First-principles data

r2SCAN meta-GGA run on Rb2ScTa2O8 (P4/mmm), using the Cs2ScTa2O8 cell parameters finished: near-Fermi-level density of states (DOS, window half-width ≈ 0.4 eV) = 0.366 states/eV per atom
AM05 run on AlB6N4P3 (Cm) (remark: doubtful) finished: near-Fermi-level density of states (DOS, window half-width ≈ 0.4 eV) = 0.095 states/eV per atom
WC run on ordered Hf0.25Ti0.75Si (P2_1/m), ordered, space group P21/m, 30% unlike pairs finished: near-Fermi-level density of states (DOS, window half-width ≈ 0.4 eV) = 0.394 states/eV per atom
DFT (PBEsol) run on TiPtSi (Pnma), on the lattice of ZrPtSi finished: near-Fermi-level density of states (DOS, window half-width ≈ 0.4 eV) = 0.536 states/eV per atom, G_VRH = 75.18 GPa, Young's modulus (Voigt–Reuss–Hill average) = 188.4 GPa
rev-vdW-DF2 run on TiPt4Te6Se4 (P3m1), biaxial ε_∥ = +1.2%, (0001) plane (remark: doubtful) finished: near-Fermi-level density of states (DOS, window half-width ≈ 0.4 eV) = 0.391 states/eV per atom
optB88-vdW run on Ti6AlSiC4 (P-6m2), biaxial ε_∥ = +3%, (0001) plane finished: near-Fermi-level density of states (DOS, window half-width ≈ 0.4 eV) = 0.330 states/eV per atom, elastic strain energy = 25.80 meV per atom, direction-averaged in-plane stress σ_ip (positive for tension) = 10.62 GPa
DFT (PBE) run on Ba3V2O7 (I4/mmm), on the lattice of Ba3Zr2O7 finished: near-Fermi-level density of states (DOS, window half-width ≈ 0.4 eV) = 0.339 states/eV per atom, degree of spin polarisation around E_F = 92.90 %
r2SCAN meta-GGA run on TiTa2Al9 (Fmmm), biaxial ε_∥ = +1.5%, (001) plane finished: near-Fermi-level density of states (DOS, window half-width ≈ 0.4 eV) = 0.251 states/eV per atom, elastic strain energy = 7.316 meV per atom, direction-averaged in-plane stress σ_ip (positive for tension) = 4.851 GPa
DFT (PBEsol) run on CuCo2S4 (Fd-3m), +1.6% biaxial strain in the (001) plane finished: near-Fermi-level density of states (DOS, window half-width ≈ 0.4 eV) = 0.521 states/eV per atom
vdW-DF-cx run on FeMo2 (P-3m1), ordered, space group P-3m1, 42% unlike pairs finished: near-Fermi-level density of states (DOS, window half-width ≈ 0.4 eV) = 0.892 states/eV per atom, degree of spin polarisation around E_F = 9.65 %, largest local spin magnetic moment μ_spin = 2.156 μB, energy relative to the P-3m1 ordering with 67% unlike pairs = -23.73 meV per atom
DFT (PBE) run on ScBAs2 (Amm2) finished: near-Fermi-level density of states (DOS, window half-width ≈ 0.4 eV) = 0.251 states/eV per atom
WC run on SrInSn (Pnma) finished: near-Fermi-level density of states (DOS, window half-width ≈ 0.4 eV) = 0.386 states/eV per atom